[DFT-HSE06] baddeleyite-type HfO2, N–Sc defect pair (N_O–Sc_Hf), charge +1, spin 1/2, on the O site with 3 Hf at a mean 2.08 Å, about C1 symmetry, nucleus: Sc with 6 O at 2.05 to 2.26 Å and 1 N at 2.13 Å, part of the defect, 2.13 Å from the atom with the most spin (remark: transition-metal guests' couplings missed their lab check): isotropic ⁴⁵Sc hyperfine coupling a = -5.85 MHz, axial ⁴⁵Sc hyperfine coupling b (A∥ = a + 2b) = 1.48 MHz
[r2SCAN + T-matrix and Boltzmann transport] wurtzite ZnO (space group P63mc), Br on O's site, charge +1, no free-carrier scattering, 1e20 defects/cm³, averaged over directions (remark: this method missed its lab check on dopants that give free carriers; the defect's scattering is probably a little low): lattice thermal conductivity at 200 K = 44.0 W/(m K), lattice thermal conductivity at 400 K = 22.9 W/(m K), lattice thermal conductivity at 600 K = 15.3 W/(m K)
[rev-vdW-DF2] Zr(cyclo[C(CH2)CHCHCHCH])(CH3O)(MeCp)(CH3) adsorbed on Si-terminated ZrSi2(021) (axes c < a < b): C-O bond length within the adsorbate = 1.40 Å
[harmonic transition-state theory on rev-vdW-DF2] reaction Zr(CH3)(Cp)* → Zr(CH3)* + (Cp)* on Al-terminated D023-ZrAl3(110) (remark: this method missed its lab check on barriers): log10 of the forward rate constant in s⁻¹ (200 °C) = -10.6, log10 of the forward rate constant in s⁻¹ (300 °C) = -6.2, log10 of the forward rate constant in s⁻¹ (400 °C) = -3.1, log10 of the backward rate constant in s⁻¹ (300 °C, per site at unit coverages) = 4.3
[r2SCAN ΔSCF on r2SCAN+rVV10 geometries] clean Co(0001), N atom (in C6H18N3Ti; bonded to 2 C and Ti; one of 2 alike) of the adsorbed product of the step Ti(NMe2)4 → Ti(NMe2)3* + NMe2*, 1.19 nm⁻² coverage (remark: its lab check passed, but had no case like this; the product may have lower forms; the hole is probably overscreened in this small cell): core-level N 1s binding energy (from the Fermi level, calibrated to one measured line) = 397.85 eV
[HSE06 ΔSCF on r2SCAN geometries] amorphous mixed oxide of indium, gallium and zinc in the atomic proportions 4:1:1, O atom (neighbours Zn at 2.03 Å (which has 5 O), In at 2.05 Å (4 O), In at 2.11 Å (4 O); 2.75 Å from the defect) at an O vacancy holding two H (charge 0; as two H on metals; the missing O was bonded to 4 In; nearest metals In at 2.1 Å, In at 2.2 Å, In at 2.3 Å, In at 2.4 Å and Ga at 3.2 Å) (remark: not checked against measurements; a learned potential made the glass): core-level O 1s binding-energy shift (relative to its element's mean in the defect-free film) = -0.09 eV
[DFT-HSE06] InP, P antisite on the In site (P_In), charge +1, spin 1/2, about C3v symmetry, nucleus: In with 4 P at 2.56 to 2.57 Å, 10.51 Å from the atom with the most spin, mean of 3 alike (remark: its structure isn't quite that of the measured centre): net spin on the atom (in its Voronoi cell) = 0.003 electrons, net p spin on the atom (in its PAW sphere) = 0.002 electrons
[r2SCAN+rVV10] β-Si3N4 (0001) slab with 6.0 surface NH2 and 6.0 surface NH per square nanometer, etch step (*N)2(*NH)SiF + HF(g) + HF(g) → (*N)2SiF2···*NH2 + HF(g) (HF adding across the Si-N back bond (to *NH), with a second HF as the proton's relay), cell area 1.50 nm²: zero-point correction to the activation barrier (from the adsorbed state) = -0.01 eV, zero-point correction to the transition-state energy (relative to the separated reactants) = 0.16 eV, zero-point correction to the reaction energy (from the separated reactants to the separated products) = 0.14 eV